First-principles data

1. rock-salt MgO supercell with 4 of its 16 Mg atoms replaced by Cd, one quasi-random cell, stress-free, space group P1, pseudocubic axes a ≤ b ≤ c: GGA-PBEsol (remark: not checked against measurements; includes local shifts around the defects) avg. Mg polar shift ∥ a 0.000 Å, average b-axis polar displacement of magnesium atoms 0.001 Å, mean Mg polar displacement along the c axis 0.000 Å, P_ionic from formal oxidation states 0.0 μC cm⁻²